Calculated properties

We ran r²SCAN on the H_i-O_Ni defect pair (O off-center) in AlNi [Pm-3m] (CsCl type structure, 108-site supercell) (remark: not checked against measurements; the lone H has another site of nearly the same energy; may include binding to the vacancy beside O; only an order of magnitude, with no vibrational entropy) and found that its log10 of the equilibrium pairing constant (the pairs' concentration over the product of the lone atoms', all per host atom, in dilute solution at 100 °C) is 5.3 and its log10 of the equilibrium pairing constant (the pairs' concentration over the product of the lone atoms', all per host atom, in dilute solution at 400 °C) is 3.0. We ran RPBE on rescaled r2SCAN geometries on the Si-N pair (Si on Ru's site and interstitial N) in Ru [P63/mmc] (96-site supercell) (remark: not checked against measurements; the interaction reaches far, so further shells and periodic images may matter; only an order of magnitude, with no vibrational entropy) and found that its log10 of the equilibrium pairing constant (the pairs' concentration over the product of the lone atoms', all per host atom, in dilute solution at 100 °C) is 6.9 and its log10 of the equilibrium pairing constant (the pairs' concentration over the product of the lone atoms', all per host atom, in dilute solution at 400 °C) is 4.2.